Calculated properties

Compound & Space group & System & Method & Remark & Result \\
\hline
NiLiSSe & P3m1 & - & PBEsol & - & D(E) averaged from about 0.2 eV below to about 0.2 eV above E$_F$ 0.645 states/eV per atom \\
(110) AgNi surface & Pm$\bar{3}$m & 12.7-Å-thick slab & PBEsol & - & D(E) averaged from about 0.2 eV below to about 0.2 eV above E$_F$ 1.356 states/eV per atom; largest local magnetic moment (spin contribution) 0.483 μB \\
AlZr$_3$ & - & (111)-oriented film, with a thickness of about 8 Å & PBE & - & D(E) averaged from about 0.2 eV below to about 0.2 eV above E$_F$ 1.810 states/eV per atom \\
ordered InTe$_{0.5}$Se$_{0.5}$ & - & (110)-oriented film, roughly 9 Å in thickness, a {100} face of the cubic parent, outermost indium substituted with lanthanum & LDA & - & D(E) averaged from about 0.2 eV below to about 0.2 eV above E$_F$ 0.332 states/eV per atom \\
(100) SnNi$_3$ surface & Pmmn & 4.2-Å-thick slab & r2SCAN & - & D(E) averaged from about 0.2 eV below to about 0.2 eV above E$_F$ 1.434 states/eV per atom \\
VHfS$_4$ & P2/m & - & LDA & - & D(E) averaged from about 0.2 eV below to about 0.2 eV above E$_F$ 0.556 states/eV per atom; electron spin polarization in an energy window around E$_F$ 59.72 %; largest local magnetic moment (spin contribution) 0.840 μB \\
FeLiP & P4/nmm & - & PBEsol & - & D(E) averaged from about 0.2 eV below to about 0.2 eV above E$_F$ 0.517 states/eV per atom \\
Si & - & (001)-oriented film, around 10 angstroms thick, outermost silicon swapped out for indium & LDA & doubtful & D(E) averaged from about 0.2 eV below to about 0.2 eV above E$_F$ 0.413 states/eV per atom \\
(010) MoW$_5$ surface & Cmmm & 6.7-Å-thick slab & optB88-vdW & - & D(E) averaged from about 0.2 eV below to about 0.2 eV above E$_F$ 0.947 states/eV per atom \\
(110) NiFe$_3$B$_2$ surface & Fmm2 & 5.3-Å-thick slab & PBE & - & D(E) averaged from about 0.2 eV below to about 0.2 eV above E$_F$ 0.746 states/eV per atom; electron spin polarization in an energy window around E$_F$ -38.10 %; largest local magnetic moment (spin contribution) 2.681 μB \\
MoCo & - & (101) film, about 8 Å thick ({111} on the underlying cubic axes), with Ir for the outermost Co & r2SCAN+SOC & - & D(E) averaged from about 0.2 eV below to about 0.2 eV above E$_F$ 0.949 states/eV per atom \\
SnAgNi$_2$ & Fm$\bar{3}$m & - & optB88-vdW & - & D(E) averaged from about 0.2 eV below to about 0.2 eV above E$_F$ 0.546 states/eV per atom; Fermi velocity averaged over the Fermi surface 6.337 10⁵ m/s \\
WNbS$_4$ & Cm & - & PBE+D3(BJ) & - & D(E) averaged from about 0.2 eV below to about 0.2 eV above E$_F$ 0.453 states/eV per atom \\
(100) MoTi$_3$N$_2$ surface & Imm2 & 6.2-Å-thick slab & PBEsol & - & D(E) averaged from about 0.2 eV below to about 0.2 eV above E$_F$ 0.786 states/eV per atom \\
(001) GaW$_4$S$_8$ surface & F$\bar{4}$3m & 9.8-Å-thick slab & PW91 & - & D(E) averaged from about 0.2 eV below to about 0.2 eV above E$_F$ 0.360 states/eV per atom \\
face-centered cubic La & - & - & r2SCAN+D3(BJ) & - & D(E) averaged from about 0.2 eV below to about 0.2 eV above E$_F$ 1.648 states/eV per atom; Fermi velocity averaged over the Fermi surface 4.871 10⁵ m/s \\
MoTi & C2/m & - & PBE & - & D(E) averaged from about 0.2 eV below to about 0.2 eV above E$_F$ 1.348 states/eV per atom \\
(110) monoclinic WP$_2$ surface & - & 8.7-Å-thick slab & PBEsol & - & D(E) averaged from about 0.2 eV below to about 0.2 eV above E$_F$ 0.481 states/eV per atom \\
BiAuAsBr & R3m & two-dimensional crystal, 1 layer thick & PBE+D3(BJ) & - & D(E) averaged from about 0.2 eV below to about 0.2 eV above E$_F$ 0.140 states/eV per atom \\
(10$\bar{1}$0) AlNiZr surface & P$\bar{6}$2m & 6.0-Å-thick slab & LDA & - & D(E) averaged from about 0.2 eV below to about 0.2 eV above E$_F$ 0.932 states/eV per atom \\
NiCu & P-6m2 & - & PBE & doubtful & D(E) averaged from about 0.2 eV below to about 0.2 eV above E$_F$ 0.830 states/eV per atom \\
NaBi & P4/mmm & (110) surface, 14.4 Å film & r2SCAN+D4 & - & D(E) averaged from about 0.2 eV below to about 0.2 eV above E$_F$ 0.421 states/eV per atom \\
Bi$_3$Se$_4$ & R$\bar{3}$m & two-dimensional crystal, 2-layer stack & rVV10 & - & D(E) averaged from about 0.2 eV below to about 0.2 eV above E$_F$ 0.360 states/eV per atom \\
CaAlSi & - & (11-20) film, about 10 Å thick (on the ordered crystal's own axes), with Sr for the outermost Ca & PBE & - & D(E) averaged from about 0.2 eV below to about 0.2 eV above E$_F$ 0.430 states/eV per atom \\
(010) IrTiSi$_2$ surface & Pmc2$_1$ & 4.6-Å-thick slab & vdW-DF-cx & - & D(E) averaged from about 0.2 eV below to about 0.2 eV above E$_F$ 0.711 states/eV per atom \\
(100) NiCoHfSi$_2$ surface & I$\bar{4}$m2 & 5.5-Å-thick slab & PBEsol & - & D(E) averaged from about 0.2 eV below to about 0.2 eV above E$_F$ 0.932 states/eV per atom; electron spin polarization in an energy window around E$_F$ -8.02 %; largest local magnetic moment (spin contribution) 0.277 μB \\
ordered Cs$_{0.5}$Rb$_{0.5}$ & P2$_1$/m & - & PBE & - & D(E) averaged from about 0.2 eV below to about 0.2 eV above E$_F$ 1.024 states/eV per atom; Fermi velocity averaged over the Fermi surface 4.664 10⁵ m/s \\
NiAg3 & P4/mmm & - & LDA & doubtful & D(E) averaged from about 0.2 eV below to about 0.2 eV above E$_F$ 0.544 states/eV per atom \\
(10$\bar{1}$0) NiMn$_2$O$_3$ surface & P$\bar{3}$m1 & 5.3-Å-thick slab & PBEsol & - & D(E) averaged from about 0.2 eV below to about 0.2 eV above E$_F$ 0.503 states/eV per atom; electron spin polarization in an energy window around E$_F$ 35.13 % \\
(110) tetragonal LaC$_2$ surface & - & 14.0-Å-thick slab & LDA & - & D(E) averaged from about 0.2 eV below to about 0.2 eV above E$_F$ 0.326 states/eV per atom \\
FeAl & Pm-3m & (110) surface, 10.2 Å film & PBEsol & - & D(E) averaged from about 0.2 eV below to about 0.2 eV above E$_F$ 1.035 states/eV per atom; electron spin polarization in an energy window around E$_F$ -51.67 %; largest local magnetic moment (spin contribution) 1.970 μB \\
NiSi & - & (001)-oriented film, with a thickness of about 9 Å & LDA & - & D(E) averaged from about 0.2 eV below to about 0.2 eV above E$_F$ 0.313 states/eV per atom \\